Computed values

According to DFT (r2SCAN), bcc W Σ5 (210)[001] symmetrical tilt grain boundary with Al impurity (most stable site, one solute atom per 0.90 nm²) has a distance from the Al solute to the nearest W atom of 2.52 Å, a net atomic charge of the Al solute (Bader) of 1.72 e and an Al solute Voronoi volume of 15.2 Å3.